With HISS+SOC, we obtain for CsKOsO4 in I-4 (on the lattice of CsRbOsO4) a calculated bandgap energy of 3.21 eV. With r2SCAN meta-GGA, we obtain for Mo2IrNi in P4/mmm a V/N of 13.9 Å^3/atom. With HSE06 hybrid DFT, we obtain for Ba4PtPd in C2/m a V/N of 46.8 Å^3/atom. With PET-MAD-S 1.6 (machine-learned potential), we obtain for AgCuIn2Te4 (silver copper indium telluride) in I-4 (under 4 GPa) (remark: without LO-TO splitting) a highest phonon wavenumber at q = 0 (without LO–TO splitting) of 197 1/cm. Calculations on SrGe2Cl6 in C2/m with rVV10 yield a V/N of 26.8 Å^3/atom. Calculations on LiMgPtAs (lithium magnesium platinum arsenide) in F-43m with PET-MAD-S 1.6 (machine-learned potential) yield a V/N of 15.2 Å^3/atom. Calculations on WSr2CO6 in P-1 with vdW-DF3-opt1 (remark: doubtful) yield a direction-averaged hole mass mh (harmonic mean) of 0.324 m_0. With HSE06 hybrid DFT, we obtain for SnPb4STe4 in R-3m ((10-10)-plane biaxial strain: +2%) (remark: without LO-TO splitting) a highest phonon wavenumber at q = 0 (without LO–TO splitting) of 183 1/cm. Calculations on TiTaAlC (titanium tantalum aluminum carbide) in P-3m1 with HSE12s yield a calculated bandgap energy of 0.00 eV. With SevenNet-0 (machine-learned potential), we obtain for CdNa2OTe in P4/mmm (remark: without LO-TO splitting) a highest phonon wavenumber at q = 0 (without LO–TO splitting) of 325 1/cm. With GGA-PBEsol, we obtain for KAsO3 in R-3 a G_VRH of 46.79 GPa, an isotropic Young's modulus in the Voigt–Reuss–Hill (VRH) scheme of 117.8 GPa, an elastic stiffness constant C11 of 210.0 GPa, an elastic stiffness constant C12 of 81.97 GPa and an elastic stiffness constant C13 of 26.23 GPa. With HSE06 hybrid DFT, we obtain for ScGe2NbO8 in I-4m2 (keeping the YGe2NbO8 lattice) a calculated min. direct gap of 4.688 eV. With HSE06 hybrid DFT, we obtain for Hg2Li2PSb in R3m (uniaxial strain ∥ [1-100]: -1.5%, transverse dimensions constant) a density of electronic states g(E) within roughly 0.2 eV on either side of the Fermi level of 0.031 states/eV per atom, a strain energy of 1.290 meV atom⁻¹ and a uniaxial normal stress (compression negative) of -1.278 GPa. Calculations on Cu3AgCl4 (copper silver chloride) in I-42m ((001)-plane biaxial strain: +0.8%) with HSE06 hybrid DFT yield a calculated min. direct gap of 2.172 eV, a strain energy of 0.220 meV atom⁻¹ and an average of the two in-plane principal stresses (tension taken as positive) of 0.199 GPa. Calculations on In2Ga2AlSb5 (indium gallium aluminum antimonide) in R3m with HSE06 hybrid DFT yield a calculated min. direct gap of 0.323 eV. Calculations on Al4NP2Sb in P3m1 (keeping the Ga4NP2Sb lattice) with HSE06 hybrid DFT yield a lowest ω_opt(Γ) (< 0 if imaginary) of 55.44 1/cm.